Computed values

- HfTe3 in Pmmn: r²SCAN width of the hyperbolic energy window 0.30 eV, C*ab 10, CIELAB L* 68, a* (redness/greenness) 3, CIE b* 9, minimum plasma frequency over polarization directions 1.51 eV
- Sc₆ReSb₂ in #189: GGA-PBE net magnetic moment μ 0.0 Bohr magnetons per atom
- LiClF₂ in #166: r²SCAN+rVV10 ΔHf -1.8 eV per atom
- NH₃F in #166: r²SCAN+rVV10 ρ 1.52 g/cm³, E_hull (compound itself excluded from the hull) 129 meV per atom, cohesive energy per atom 3.43 eV per atom
- InSiH₂Cl in #11: r²SCAN+rVV10 net magnetic moment μ 0.0 Bohr magnetons per atom
- K₂Cd₂GeAs in #99: r²SCAN calculated Eg 0.0 eV
- Lu3In3GeF22 in R-3: r²SCAN calculated Eg 5.2 eV
- TlIO3 in R3m: r²SCAN calculated Eg 3.1 eV